Compound & Space group & System & Functional & Result \\
\hline
dibarium trisilicate(0 0 1) & P2_1/c & slab thickness = 13.9 Å & vdW-DF2 & electron affinity 2.97 eV \\
Hf2FeIr & P4/mmm & neutral iron on the iridium site, simulation box of 32 atoms & r2SCAN+rVV10 & density of states within about 0.4 eV of the Fermi level 0.556 states/eV per atom; spin polarisation near the Fermi level 16.59 %; largest spin moment on one atom 1.577 μB \\
Be15FeCu16 & Fm-3m & - & SOGGA & density of states within about 0.4 eV of the Fermi level 0.325 states/eV per atom; spin polarisation near the Fermi level -20.88 %; largest spin moment on one atom 1.773 μB \\
Hg5O4Br2 & Ibam & neutral bromine on the mercury site (site 3 of 3), simulation box of 44 atoms & HSE & calculated widest gap near the Fermi level 0.863 eV; calculated gap between filled and empty levels 0.863 eV; net spin moment of the cell 1 μB; largest spin moment on one atom 0.282 μB \\